DFT results

hexagonal MoCuP2 [No. 194] / r2SCAN meta-GGA / mean interband ε2 from 800 to 2500 nm 20
monoclinic AlGe [No. 8] / r2SCAN meta-GGA / mean interband ε2 from 800 to 2500 nm 20
BaRhSn3 [I4mm] / r2SCAN meta-GGA / mean interband ε2 from 800 to 2500 nm 40
cubic MgPd2Sn [No. 225] / r2SCAN meta-GGA / mean interband ε2 from 800 to 2500 nm 3.3
rhombohedral FeGa [No. 166] / r2SCAN meta-GGA / mean interband ε2 from 800 to 2500 nm 44
hexagonal Ta4AlC2P [No. 187] / r2SCAN meta-GGA / mean interband ε2 from 800 to 2500 nm 29
orthorhombic ZrPtAl2 [No. 62] / r2SCAN meta-GGA / mean interband ε2 from 800 to 2500 nm 29
orthorhombic HfPd5Au6 [No. 71] / r2SCAN meta-GGA / mean interband ε2 from 800 to 2500 nm 38
rhombohedral La2YIr9 [No. 166] / r2SCAN meta-GGA / mean interband ε2 from 800 to 2500 nm 55
tetragonal Zr2NbIr9 [No. 123] / r2SCAN meta-GGA / mean interband ε2 from 800 to 2500 nm 34
orthorhombic Pt3Cu2Ga [No. 65] / r2SCAN meta-GGA / mean interband ε2 from 800 to 2500 nm 22
rhombohedral Cu2MnCr3O8 [No. 166] / r2SCAN+U / mean interband ε2 from 800 to 2500 nm 3.7